When substitutional Pt neighboring H in an interstitial position (Pt_Si–Hᵢ) in elemental silicon (Si) (charge 0, spin 1/2, about Cs symmetry, nucleus: Si with 4 Si at 2.33 to 2.36 Å, 3.91 Å from the atom with the most spin, mean of 2 alike) is calculated with DD-PBE0 on HSE06 geometries, the atomic spin population (Voronoi partitioning) is 0.037 electrons.
We ran DD-PBE0 on HSE06 geometries on substitutional F on the C site (FC) in 4H-carborundum [P6₃mc] (4H polytype, charge +2, spin 1/2, on the quasi-cubic site of C, about Cs symmetry, nucleus: Si with 4 C at 1.87 to 1.91 Å, 2.88 Å from the atom with the most spin, mean of 2 alike) (remark: this charge is never the stable one) and found that its atomic spin population (Voronoi partitioning) is 0.016 electrons.
We ran HSE06 on substitutional Se on the O site (SeO) in α-quartz silicon dioxide [P3₂21] (charge -1, spin 1/2, about C1 symmetry, nucleus: Se with 2 Si at 2.15 to 2.43 Å, part of the defect, 2.43 Å from the atom with the most spin) (remark: this charge is never the stable one) and found that its atomic spin population (Voronoi partitioning) is 0.231 electrons, its l = 0 projected spin population in the atom's PAW sphere is 0.009 electrons, its spin-up minus spin-down p occupation in the atom's PAW sphere is 0.141 electrons and its d-orbital spin population in the atom's PAW sphere is 0.006 electrons.
When substitutional W on the Hf site (WHf) in monoclinic hafnium dioxide [P2₁/c] (charge 0, spin 1, about C1 symmetry, nucleus: Hf with 7 O at 2.04 to 2.25 Å, 3.41 Å from the atom with the most spin, mean of 2 alike) is calculated with r2SCAN on HSE06 geometries, the atomic spin population (Voronoi partitioning) is 0.007 electrons.